r²SCAN predicts that Co2In2Ga (space group Immm, orthorhombic) has an In quadrupolar coupling magnitude of 156 MHz, a frequency of the uppermost In NQR line of 25.4 MHz, an electric field gradient (EFG) V_zz at gallium nuclei of 15.1 ×10²¹ V/m², a Ga quadrupolar asymmetry parameter η_Q of 0.82, a Ga quadrupolar coupling magnitude of 62.5 MHz and a frequency of the uppermost Ga NQR line of 34.5 MHz.
r2SCAN shifted to the HSE06 gap predicts that Ga23O27N5 (space group P1, triclinic) has a n (λ = 589 nm, E at 32° to b) of 2.01, a principal index of refraction at λ = 589 nm with vibration direction 57° from c of 2.02 and a n(589 nm) at 50° from the a axis of 2.02.
r²SCAN gives Ca2Ir2ZnAl3 (space group Cm) a volume per atom of 20 Å³ per atom.
r2SCAN shifted to the HSE06 gap gives CsLiAc2O4 (space group Cmcm, orthorhombic) a n (E ∥ a, λ = 589 nm) of 1.92, a refractive index at 589 nm for light polarized along b of 1.91 and a refractive index n_c at 589 nm of 1.93.
r2SCAN+U shifted to the HSE06 gap predicts that K2Fe(CO3)(PO4) (space group P2_1/m, monoclinic) has a direct absorption onset at α = 1 μm⁻¹ of 3.96 eV, a computed offset of the absorption onset above the band gap of 0.45 eV, a direct absorption onset at α = 10 μm⁻¹ of 4.22 eV, a direct absorption coefficient at 589 nm of 0.00 per μm and an ideal solar conversion efficiency of a 0.5 micron thick PV cell without phonon-assisted absorption of 0.3 %.
r2SCAN+rVV10 predicts that Tl3Ag2PaSe6 (space group C2/m) has a formation energy from the elements of -0.6 eV per atom.
r²SCAN predicts that LiTlTeS3 (space group Cmcm, orthorhombic) has a D(E_F) of 0.085 per eV per atom.
r²SCAN gives KNaPtP2 (space group Cmcm, orthorhombic) a computed minimum direct band gap with spin-orbit coupling of 0.65 eV.